| formula | space group | case | functional | remark | result |
|---|---|---|---|---|---|
| the intermediate in the aqueous oxidation of the Al-P bond of AlCl2(H2O)-PH2 (a cluster model of AlP) by Br2 | - | 3 further explicit waters, etchant at 1 mol/L, multistep oxidation; at this point: with the bond whole and no new group other than water on the metal after the oxidant has split | ωB97M-V/SMD//B3LYP-D4 | - | Al-P Wiberg bond order (bond to the leaving group) 0.42; intrinsic atomic orbital charge on the central Al 1.12 e; intrinsic atomic orbital charge on the leaving P 0.38 e |
| a bilayer of SnSSe (Se-Sn-S from the bottom) on HfSe2 sliding from AbC AbC to AbC BcA stacking | - | sites lettered from the bottom, anions in capitals, strained to a common lattice | optB86b-vdW | not checked against measurements; sensitive to the choice of valence shells | interlayer binding energy (in AbC AbC stacking) 21.60 meV/Å²; sliding barrier (out of AbC AbC stacking) 24.01 meV per unit cell; sliding barrier per area (out of AbC AbC stacking) 1.982 meV/Å²; sliding barrier (out of AbC BcA stacking) 7.27 meV per unit cell; peak interlayer shear stress (out of AbC AbC stacking) 390 MPa |
| MgSe2Zn | P-4m2 | Au_Zn defect, atomically ordered alloy | r2SCAN+rVV10 | - | Bader charge of the Au atom (defect charge +1) 0.17 e; Bader charge of the Au atom (defect charge 0) 0.11 e; Bader charge of the Au atom (defect charge -1) -0.02 e |
| Ga2O3 in the amorphous state | - | O atom (neighbours Ga at 1.85 Å (which has 4 O), Ga at 1.91 Å (3 O), Ga at 1.92 Å (4 O); 2.61 Å from the defect) at interstitial H (charge -1; as H on metal; nearest metals Ga at 1.5 Å, Ga at 2.2 Å, Ga at 2.7 Å, Ga at 2.8 Å and Ga at 2.9 Å) | r2SCAN | such values missed their lab check; a learned potential made the glass; usually not the lowest form at this charge | quadrupole coupling C_Q of ¹⁷O 5.84 MHz; field-gradient asymmetry η 0.65 |